GGA-PBEsol run on cesium platinum telluride Cs₂Pt₃Te₄ [#69], neutral V_Pt center (site 1 of 2), 36 atoms per supercell finished: calculated largest spacing between adjacent energy levels near the Fermi level = 0.637 eV, calculated energy separation between the highest filled and lowest empty states = 0.000 eV